First-principles data

Q: What does HISS give for hydrogen interstitial in a-InGaZnO4 (168-atom supercell, sample 2, E_F at the CBM, referenced to ½H2) (remark: a learned potential made the glass; the activation energy is too high, to judge by measurements)?
A: The E_f + E_m (lowest formation energy, long-range migration barrier), q = +1 is 0.70 eV.